PBE0-D3(BJ)/SMD//B3LYP-D4 with no outer waters predicts that the aqueous complexation reaction [Al(H$_2$O)$_6$]³⁺ + C$_2$H$_4$NO$_2$⁻ = [Al(C$_2$H$_4$NO$_2$)(H$_2$O)$_4$]²⁺ + 2 H$_2$O (ligand, in any protonation state: acetohydroxamate) (remark: the same calculation in ωB97M-V/SMD missed its lab check; the method's mean absolute error on like measurements is 8.8 log units) has a log10 of the binding constant at 25 °C of 25.7. r2SCAN+rVV10 predicts that the polar o-phase of ZrO$_2$ (Pca2₁) ((101) film, +3% epitaxial strain) has a density of 5.832 g/cm³ and an effective polar phonon frequency of 265 cm-1.